AlN (aluminum nitride), V_N-Hf_Al associate, charge -1, spin 1/2, about C1 symmetry, nucleus: N with 4 Al at 1.87 to 1.96 Å, 3.53 Å from the atom with the most spin, mean of 2 alike / HSE06 / isotropic ¹⁴N hyperfine coupling a: 24.6 MHz / axial ¹⁴N hyperfine coupling b (A∥ = a + 2b): 2.55 MHz / quadrupole coupling eQVzz/h of ¹⁴N: -0.23 MHz / field-gradient asymmetry η: 0.89 / net spin on the atom (in its Voronoi cell): 0.061 electrons / net s spin on the atom (in its PAW sphere): 0.009 electrons